Formula & Case & Functional & Remark & Result \\
\hline
cleavage of the Si–Ge bond by aqueous OH⁻ in the SiH(GeH3)F-GeH3 cluster model of SiGe & 3 extra explicit H2O, [etchant] = 1 M, associative pathway & PBE0-D3(BJ)/SMD//B3LYP-D4 & this method missed its lab check; in ωB97M-V/SMD it lies below a neighboring minimum, so is no barrier from that side & first transition-state Gibbs energy referenced to infinitely separated reactants (silicon–oxygen bond formation and 2 hydrogen transfers, 25 °C) 34.5 kJ mol⁻¹ \\
Si–N bond cleavage by H3PO4 at Si(OH)2-NH in the Si(OH)2NH(SiH2NH) ring (silicon nitride cluster model) in aqueous solution & 3 extra explicit H2O, [etchant] = 1 M, associative pathway & ωB97M-V/SMD//B3LYP-D4 & this method missed its lab check; no saddle was found, so a constrained structure stands in for it & first transition-state Gibbs energy referenced to infinitely separated reactants (silicon–oxygen bond formation and 3 hydrogen transfers, 25 °C) 11.2 kJ mol⁻¹ \\